Computed values

Within DFT-LDA, neutral V(Al) (site 3 of 3) in Al6PAs5 in P-4m2, tetragonal (48-atom cell, chemical potentials of the pure elements) (remark: doubtful: it includes the strain energy of another functional's geometry) is found to have a formation energy E_f of 3.61 eV.

Within DFT-LDA, cation-ordered rock-salt trilithium niobate (remark: doubtful: it includes the strain energy of another functional's geometry) is found to have a formation enthalpy of -2.73 eV per atom.

Within optB88-vdW, Ti(Hf) in HfNi2ZnAl4 in I4/mmm, tetragonal (sublattice concentration 1/4) is found to have a D(E) averaged from about 0.4 eV below to about 0.4 eV above EF of 0.393 states/eV per atom.

Within r²SCAN, the (010) facet of Sn3Ge2Si in Cm, monoclinic (d_slab = 8.6 Å, hydrogen termination) is found to have a conduction band minimum below the vacuum level of 3.48 eV.

Hf(Zr) in Zr2Pd9Cu in P4/mmm, tetragonal (sublattice concentration 1/4) was studied in vdW-DF2, where its D(E) averaged from about 0.4 eV below to about 0.4 eV above EF equals 0.607 states/eV per atom.

Within TM, the (100) facet of MgHgSe2 in Pna21, orthorhombic (film 7.4 angstroms in thickness) is found to have an ionisation energy of 5.87 eV.

Within GGA-PBEsol, neutral V(Cl) (2-fold site) in KAgCl3 in C2/c, monoclinic (simulation box of 30 atoms) is found to have a calculated ε(lowest unoccupied) − ε(highest occupied) of 0.000 eV.

Within r²SCAN, the (001) facet of GeSi5 in P2/c, monoclinic (d_slab = 4.1 Å, hydrogen termination) is found to have a conduction band minimum below the vacuum level of 2.95 eV.

Ca6Zn5Sn in Immm, orthorhombic was studied in r²SCAN, where its formation enthalpy equals -0.33 eV per atom.

Ge2Si3 in C2/c was studied in PET-MAD-S 1.6 (machine-learned potential), where its average volume per atom equals 21.1 Å³ per atom.

The (100) facet of PtAgCu2 in I4/mmm, tetragonal (film 8.0 angstroms in thickness) was studied in HSE03 (remark: doubtful: it includes the strain energy of another functional's geometry), where its γ_surf equals 1.33 J m-2.

The (100) facet of Nb2WMo4 in Fmm2, orthorhombic (film 7.9 angstroms in thickness) was studied in r²SCAN, where its γ_surf equals 3.35 J m-2.